Simulation summary

Within r2SCAN, Rh1 Y2 Zn3 [No. 8] is found to have a mean Bader basin volume (Y) of 16.0 Å³, a mean Bader basin volume (Rh) of 25.3 Å³ and a mean Bader basin volume (Zn) of 19.2 Å³.
Within r2SCAN, Ni9 Sn2 Ti1 [No. 123] is found to have a permittivity at 633 nm (ε1) of -8.6 and a permittivity at 633 nm (ε2) of 26.
La4 P1 Pt1 Te2 [No. 10] was studied in r2SCAN+rVV10, where its absorption of a small sphere in water (400 to 700 nm) equals 8.7 μm²/μm³ and its absorption of a small sphere in water (700 to 1350 nm) equals 12 μm²/μm³.
S4 Sc2 Y1 Zr1 [No. 10] was studied in r2SCAN, where its resistivity times mean free path along worst axis equals 12.1 ×10⁻¹⁶ Ω m².
Cl6 K1 Ni1 Ru1 [No. 149] was studied in r2SCAN+U+rVV10, where its nearest neighbours (Ru–Cl) equals 2.37 Å, its nearest neighbours (Ni–Cl) equals 2.40 Å and its nearest neighbours (K–Cl) equals 3.07 Å.
Within r2SCAN, ScNi3As2 [C2/m] is found to have a plasma frequency of 2.31 eV, a rms Fermi velocity of 2.37 ×10⁵ m/s, a resistivity times mean free path of 23.6 ×10⁻¹⁶ Ω m², a lowest plasma frequency of 1.75 eV, a highest plasma frequency of 2.95 eV and a resistivity times mean free path along best axis of 16.4 ×10⁻¹⁶ Ω m².
Cu1 La2 Ni3 Sn4 [No. 115] was studied in r2SCAN, where its field gradient Vzz (La) equals 4.19 ×10²¹ V/m², its field gradient's asymmetry (La) equals 0.36, its quadrupole coupling size (La) equals 20.9 MHz, its highest NQR line (La) equals 4.41 MHz, its field gradient Vzz (Cu) equals -0.55 ×10²¹ V/m² and its field gradient's asymmetry (Cu) equals 0.00.
C16H10N4 [No. 2] was studied in r2SCAN+rVV10, where its nearest neighbours (H–N) equals 1.04 Å, its nearest neighbours (C–H) equals 1.08 Å, its nearest neighbours (C–N) equals 1.33 Å and its nearest neighbours (C–C) equals 1.39 Å.
Co1 Ta3 [No. 223] was studied in r2SCAN, where its states at the Fermi level per eV per atom of its element (Ta 5d) equals 0.41 and its states at the Fermi level per eV per atom of its element (Co 3d) equals 0.56.
Within r2SCAN+rVV10, As2 Ba4 Bi1 [No. 122] is found to have a formation energy of -1.3 eV per atom.
Ag5 Au4 Sb1 [No. 2] was studied in r2SCAN, where its mean Bader basin volume (Ag) equals 16.4 Å³, its mean Bader basin volume (Au) equals 19.8 Å³ and its mean Bader basin volume (Sb) equals 20.0 Å³.
As1 Be2 P1 Sr1 [No. 107] was studied in r2SCAN, where its mean electron effective mass equals 0.59 electron masses.
Ag1 Co1 O3 [No. 2] was studied in r2SCAN+U, where its nearest neighbours (Co–O) equals 1.87 Å and its nearest neighbours (Ag–O) equals 2.00 Å.
Sc2MgGe2 [P4/mbm] was studied in HSE06, where its theoretical band gap equals 0.0 eV.
Within r2SCAN, Ga2 Ir3 Zn2 [No. 166] is found to have a mean Bader charge (Ir) of -0.87 e, a mean Bader charge (Zn) of 0.53 e and a mean Bader charge (Ga) of 0.77 e.
Within r2SCAN, Nb1 Rh1 V2 [No. 40] is found to have a unscreened plasma energy of free electrons of 3.62 eV, a least unscreened plasma energy over polarisations of 3.52 eV, a lowest plasmon of 10.72 eV, a plasmonic quality −ε1/ε2 at 633 nm of 0.26, a sunlight absorbed by an opaque piece of 32 % and a daylight through a 10 nm film of 12 %.
Within HSE06, Sr4Al6O12Te [I-43m] is found to have a theoretical least direct gap of 3.76 eV, a theoretical band gap with spin-orbit coupling of 3.56 eV and a theoretical least direct gap with spin-orbit coupling of 3.56 eV.
Within r2SCAN+U, La3YFe4O12 [Pm] is found to have a bulk over shear modulus of 2.14, a longitudinal sound speed of 6.77 km/s, a transverse sound speed of 3.64 km/s, a mean sound speed of 4.06 km/s, a Debye temperature of 528 K and a minimum lattice thermal conductivity of 1.5 W/(m K).
Mg4 Pt1 Ru1 Si2 [No. 187] was studied in r2SCAN, where its permittivity at 633 nm (ε1) equals 2.3 and its permittivity at 633 nm (ε2) equals 10.
The 193Ir Mössbauer effect in In1 Ir2 Sn1 Sr1 [No. 129] was studied in r2SCAN, where its mean isomer shift against Ir metal equals -0.17 mm/s.
Bi1 Ir1 S1 [No. 29] was studied in r2SCAN, where its quadrupole coupling size (S) equals 1.41 MHz and its highest NQR line (S) equals 0.745 MHz.
Br8 La1 Na1 Pb2 [No. 10] was studied in r2SCAN+rVV10, where its formation energy equals -1.5 eV per atom.
Ca1 Ni3 Si2 [No. 12] was studied in r2SCAN, where its volume equals 15 Å³ per atom.
ZrTaO4 [P21/c] was studied in r2SCAN, where its resistivity times mean free path along worst axis equals 20.9 ×10⁻¹⁶ Ω m² and its spin polarisation of current equals 32 %.